an O vacancy with added H near the interface of amorphous HfO2 on monolayer MoS2, 1.1 Å into the amorphous HfO2 from interface 1 / r2SCAN+rVV10 (remark: one site in one model; one charge is only metastable; the passivant doesn't stay bonded at the defect; includes a wider rearrangement of the stack; a broken-symmetry spin state; the same calculation in HSE06 missed its lab check) / Fermi level at the +1/0 charge-state crossover, relative to the monolayer MoS₂ VBM: 2.79 eV
O vacancy near the a-SiO₂/monolayer-MoS₂ interface, site in the amorphous SiO₂ film, 6.5 Å off interface 2, CN = 2 (Si) / HSE06+D3(BJ) (remark: one site in one model; one charge is only metastable; includes a wider rearrangement of the stack; this method missed its lab check) / Fermi level at the +2/0 charge-state crossover, relative to the monolayer MoS₂ VBM: -0.69 eV / (+2/0) transition level below the conduction band minimum of monolayer MoS₂: 2.81 eV / E_t − E_v (+2/0), a-SiO₂: 2.05 eV / trap level (+2/0) below E_C of a-SiO₂: 5.42 eV
interstitial H near the interface of amorphous Al2O3 on monolayer MoS2, 0.4 Å into the monolayer MoS2 from interface 2, bonded to 1 O at charge +1, bonded to 1 Al at charge -1 / HSE06+D3(BJ) (remark: one site in one model; not converged with the cell's size; its depth differs with its charge; this method missed its lab check) / Fermi level at the +1/-1 charge-state crossover, relative to the monolayer MoS₂ VBM: 1.98 eV / (+1/-1) transition level below the conduction band minimum of monolayer MoS₂: 0.14 eV / E_t − E_v (+1/-1), a-Al₂O₃: 3.11 eV / trap level (+1/-1) below E_C of a-Al₂O₃: 2.33 eV